Calculated properties

r2SCAN-D4//ωB97X-D3(BJ) gives the gas-phase dissociation SbH2(iPr) → SbH2 + iPr (remark: not checked against measurements) a D_0 of 1.86 eV.
PBE0-D3(BJ)//ωB97X-D3(BJ) predicts that GaCl2(OH2)(g) dissociating to GaCl2(g) and H2O(g) (remark: not checked against measurements) has a D_0 of 0.58 eV.
r2SCAN-D4//ωB97X-D3(BJ) gives the gas-phase dissociation InMeF(dmp) → InF(dmp) + CH3 (dmp: 3-dimethylaminopropyl) (remark: not checked against measurements) a D_0 of 2.45 eV.
B2GP-PLYP-D3(BJ)//ωB97X-D3(BJ) predicts that the reaction AlCl2(SH)(g) → AlCl(SH)(g) + Cl(g) (remark: not checked against measurements) has a D_0 of 4.91 eV.
B2GP-PLYP-D3(BJ)//ωB97X-D3(BJ) gives the gas-phase dissociation CuCl(OH) → CuCl + OH (remark: not checked against measurements; the double hybrid and the other functionals disagree) a D_0 of 1.82 eV.
ωB97M-V//ωB97X-D3(BJ) predicts that the gas-phase dissociation SnMe2Cl2 → SnMeCl2 + CH3 (remark: not checked against measurements) has a D_0 of 2.92 eV.
r2SCAN-D4//ωB97X-D3(BJ) gives the gas-phase dissociation GaH(OMe)2 → GaH(OMe) + OCH3 (remark: not checked against measurements) a D_0 of 3.60 eV.
PBE0-D3(BJ)//ωB97X-D3(BJ) gives the gas-phase dissociation ZnMe2(thf) → ZnMe(thf) + CH3 (thf: tetrahydrofuran) (remark: not checked against measurements) a D_0 of 3.09 eV.
r2SCAN-D4//ωB97X-D3(BJ) predicts that the gas-phase dissociation InMe2(OiPr) → InMe(OiPr) + CH3 (remark: not checked against measurements) has a D_0 of 2.32 eV.
ωB97M-V//ωB97X-D3(BJ) predicts that the gas-phase dissociation SiBr3I → SiBr3 + I (remark: not checked against measurements) has a D_0 of 2.93 eV.
PBE0-D3(BJ)//ωB97X-D3(BJ) gives the removal of one fluorine atom from a free CHF=CF molecule to leave CHFC (parent molecule: 1,2-difluorovinyl radical) (remark: not checked against measurements) a D_0 of 4.63 eV.
PBE0-D3(BJ)//ωB97X-D3(BJ) predicts that the reaction PtF6(g) → PtF5(g) + F(g) (remark: not checked against measurements) has a D_0 of 2.18 eV.
B2GP-PLYP-D3(BJ)//ωB97X-D3(BJ) predicts that HfS → Hf + S (gas phase) (remark: not checked against measurements; includes a large, rough spin-orbit shift; an atom's spin-orbit lowering may be too small) has a D_0 of 6.10 eV.
PBE0-D3(BJ)//ωB97X-D3(BJ) predicts that the reaction FCO(g) → CO(g) + F(g) (remark: not checked against measurements) has a D_0 of 1.80 eV.
r2SCAN-D4//ωB97X-D3(BJ) predicts that the gas-phase dissociation Sn(vinyl)4 → Sn(vinyl)3 + C2H3 (remark: not checked against measurements) has a D_0 of 2.91 eV.
r2SCAN-D4//ωB97X-D3(BJ) gives the gas-phase dissociation SiMe3(NH2) → SiMe2(NH2) + CH3 (remark: not checked against measurements) a D_0 of 3.56 eV.
PBE0-D3(BJ)//ωB97X-D3(BJ) gives the gas-phase dissociation CMe2 → CMe + CH3 (remark: not checked against measurements; a ground state's spin is unsure) a D_0 of 3.50 eV.
PBE0-D3(BJ)//ωB97X-D3(BJ) gives the gas-phase dissociation SnMe → Sn + CH3 (remark: not checked against measurements; an atom's spin-orbit lowering may be too small) a D_0 of 2.23 eV.
PBE0-D3(BJ)//ωB97X-D3(BJ) predicts that the gas-phase dissociation Ti(SiH3)(OMe)3 → Ti(OMe)3 + SiH3 (remark: not checked against measurements) has a D_0 of 2.00 eV.
PBE0-D3(BJ)//ωB97X-D3(BJ) predicts that the reaction RhF2Cl(g) → RhFCl(g) + F(g) (remark: not checked against measurements) has a D_0 of 2.87 eV.
CCSD(T)//ωB97X-D3(BJ) gives the gas-phase dissociation HCOOMe → O2CH + CH3 (parent molecule: methyl formate) (remark: not checked against measurements) a D_0 of 3.89 eV.
B2GP-PLYP-D3(BJ)//ωB97X-D3(BJ) predicts that the gas-phase dissociation SnH(OH)2 → Sn(OH)2 + H (remark: not checked against measurements) has a D_0 of 0.77 eV.
CCSD(T)//ωB97X-D3(BJ) predicts that the gas-phase dissociation Mg(vinyl)Cl → MgCl + C2H3 (remark: not checked against measurements) has a D_0 of 3.08 eV.
B2GP-PLYP-D3(BJ)//ωB97X-D3(BJ) predicts that the gas-phase dissociation GaMe2(SiMe3) → GaMe2 + SiMe3 (remark: not checked against measurements) has a D_0 of 2.95 eV.
B2GP-PLYP-D3(BJ)//ωB97X-D3(BJ) predicts that ScCl3(AsH3)(g) dissociating to ScCl3(g) and AsH3(g) (remark: not checked against measurements) has a D_0 of 0.94 eV.
CCSD(T)//ωB97X-D3(BJ) gives the reaction GaF2Cl(g) → GaFCl(g) + F(g) (remark: not checked against measurements) a D_0 of 5.27 eV.
ωB97M-V//ωB97X-D3(BJ) gives the gas-phase dissociation TeCl(NMe2) → TeCl + NMe2 (remark: not checked against measurements) a D_0 of 1.92 eV.
r2SCAN-D4//ωB97X-D3(BJ) gives the gas-phase dissociation IrCp(C2H4)(CO) → IrCp(CO) + C2H4 (remark: not checked against measurements; a ground state's spin is unsure) a D_0 of 2.63 eV.
PBE0-D3(BJ)//ωB97X-D3(BJ) gives the gas-phase dissociation BMe(OtBu) → BMe + OtBu (remark: not checked against measurements) a D_0 of 4.89 eV.
r2SCAN-D4//ωB97X-D3(BJ) gives CF3SO3H(g) dissociating to SO2(OH)(g) and CF3(g) (parent molecule: trifluoromethanesulfonic acid) (remark: not checked against measurements) a D_0 of 2.59 eV.
r2SCAN-D4//ωB97X-D3(BJ) gives the gas-phase dissociation iBu → Me2C=CH2 + H (parent molecule: isobutyl radical) (remark: not checked against measurements) a D_0 of 1.44 eV.
r2SCAN-D4//ωB97X-D3(BJ) predicts that the gas-phase dissociation HfCp2Br → HfCpBr + Cp (remark: not checked against measurements; a ground state's spin is unsure) has a D_0 of 4.51 eV.